First-principles data

Calculations on Ba2AuTe2F2 (space group P-4m2, #115) with r2SCAN+rVV10 yield a reflectivity at 450 nm of 24 %, a reflectivity at 550 nm of 16 %, a reflectivity at 633 nm of 15 % and a reflectivity at 650 nm of 16 %. With r²SCAN, we obtain for Ta4InGeC2 (space group P-6m2, #187) a reflectivity at 450 nm of 46 %, a reflectivity at 550 nm of 47 %, a reflectivity at 633 nm of 48 % and a reflectivity at 650 nm of 49 %. With r²SCAN, we obtain for Ag2Ga3 (space group P-3m1) a reflectivity at 450 nm of 76 %, a reflectivity at 550 nm of 78 %, a reflectivity at 633 nm of 76 % and a reflectivity at 650 nm of 76 %. Calculations on TiNiAuAl (space group F-43m, #216) with r²SCAN yield a reflectivity at 450 nm of 51 %, a reflectivity at 550 nm of 43 %, a reflectivity at 633 nm of 43 % and a reflectivity at 650 nm of 42 %. With r²SCAN, we obtain for BaNi3Ge2 (space group C2/m) a reflectivity at 450 nm of 41 %, a reflectivity at 550 nm of 49 %, a reflectivity at 633 nm of 53 % and a reflectivity at 650 nm of 54 %. Calculations on HfCo4Al (space group F-43m, #216) with r²SCAN yield a reflectivity at 450 nm of 52 %, a reflectivity at 550 nm of 52 %, a reflectivity at 633 nm of 60 % and a reflectivity at 650 nm of 61 %. Calculations on Mg4TaRh5 (space group P4/mmm, #123) with r²SCAN yield a reflectivity at 450 nm of 49 %, a reflectivity at 550 nm of 52 %, a reflectivity at 633 nm of 54 % and a reflectivity at 650 nm of 56 %. Calculations on La2Pt4Si3Sb (space group P-4m2, #115) with r²SCAN yield a reflectivity at 450 nm of 45 %, a reflectivity at 550 nm of 47 %, a reflectivity at 633 nm of 50 % and a reflectivity at 650 nm of 50 %.